Computed values

Ni3Fe2Mn [P4/mmm, no. 123], +1% (001) biaxial strain
functional: rSCAN
calculated band gap: 0.00 eV

TiZr6N7 [R-3m, no. 166]
functional: LDA
lattice constant a: 3.174 Å
lattice constant c: 54.28 Å
density: 7.293 g/cm³
mean distance to the nearest neighbour: 2.235 Å
shortest distance from N to its first shell of neighbours: 2.163 Å
longest distance from N to its first shell of neighbours: 2.263 Å

Cd2SO [P4/mmm, no. 123], -0.5% (110) biaxial strain
functional: PBEsol
volume: 16.3 Å³ per atom

Zr2BiNaO6 [P4mm, no. 99]
functional: PBE
remark: doubtful
energy of formation: -2.50 eV per atom

HfTi3Al2C2 [P3m1]
functional: MACE-MPA-0 (machine-learned potential)
bulk modulus: 134 GPa

Tl3Hg6Ni13 [P-3m1, no. 164]
functional: PBE
calculated gap between filled and empty bands at the mesh's k-points, which can be wider than the band gap (0 if under 0.1 eV): 0.00 eV

Al6GaN7 [R3m, no. 160], (0001) plane strained biaxially by +3%, remaining dimensions unchanged
functional: r2SCAN+D3(BJ)
hole mass (harmonic mean over directions): 0.765 m_e

Ni2In-type NiFeGe
functional: LDA (VWN)
density of states within about 0.2 eV of the Fermi level: 1.112 states/eV per atom
spin polarisation near the Fermi level: -53.87 %
largest spin moment on one atom: 2.157 μB

CuCdS2 [R3m, no. 160]
functional: PBE
volume: 21.6 Å³ per atom

Te2MoO9 [Cmmm, no. 65]
functional: PBE
remark: doubtful: the gap is so narrow that the bands may be inverted
hole mass (harmonic mean over directions): 1.624 m_e

ordered Mg0.25Cd0.5Hg0.25Te [Cm, no. 8], uniaxial [001] strain of +2.4%
functional: PBEsol
lattice constant a: 15.07 Å
lattice constant b: 4.540 Å
lattice constant c: 8.095 Å
density: 5.838 g/cm³
mean distance to the nearest neighbour: 2.800 Å
shortest distance from Te to its first shell of neighbours: 2.788 Å

lutetium nickel borocarbide [I4/mmm, no. 139]
functional: PBE
volume: 10.6 Å³ per atom

ordered Hf0.5Zr0.5NbS4 [P2/m, no. 10]
functional: PBE
density: 5.190 g/cm³
mean distance to the nearest neighbour: 2.594 Å
lattice constant a: 7.770 Å
lattice constant b: 3.881 Å
lattice constant c: 7.894 Å
β of the conventional cell: 106.9 °

ordered Ga0.5Al0.5N [Pm, no. 6], -1.2% (010) biaxial strain
functional: PBEsol
longest distance from Ga to its first shell of neighbours: 1.945 Å
strain normal to the (010) plane: 0.819 %

Hf2Zr3VN6 [P3m1]
functional: SCAN
density of states within about 0.4 eV of the Fermi level: 0.352 states/eV per atom

AlCrSrO4 [C2, no. 5]
functional: r2SCAN
net moment: 0.43 μB per atom

ordered AlSe0.5S0.5 [P-6m2, no. 187]
functional: PBE+D3(BJ)
volume: 22.9 Å³ per atom

SnCuPd2 [P-6m2, no. 187]
functional: PBE
volume: 18.7 Å³ per atom

ordered W0.5Mo0.5O3 [Pm, no. 6], (001) plane strained biaxially by +3%, remaining dimensions unchanged
functional: rVV10
remark: doubtful
mean electron mass: 1.25 electron masses

ordered Sn0.5Ge0.5O2 [Cmmm, no. 65]
functional: PBE
energy of formation: -1.58 eV per atom

cubic strontium zirconium oxide [Pm-3m, no. 221]
functional: r2SCAN
remark: doubtful
hole mass (harmonic mean over directions): 1.270 m_e

CdSn2ZnO4 [P4mm], at 3 GPa
functional: PBE+D3(BJ)
lattice constant a: 3.958 Å
lattice constant c: 15.29 Å
density: 6.644 g/cm³
mean distance to the nearest neighbour: 2.163 Å
shortest distance from Cd to its first shell of neighbours: 2.174 Å
longest distance from Cd to its first shell of neighbours: 2.181 Å

ordered Ga0.5Al0.5P0.5Sb0.5 [Pmm2, no. 25]
functional: PBEsol
shear modulus (Hill average): 37.24 GPa
Young's modulus (Hill average): 94.06 GPa
Poisson's ratio (Hill average): 0.263
Vickers hardness (empirical estimate): 5.624 GPa
longitudinal speed of sound in a polycrystal: 5.210 km/s

LaLuAl2O6 [R32], +3% biaxial strain in the (0001) plane
functional: PBE+D3(BJ)
hole mass (harmonic mean over directions): 0.916 m_e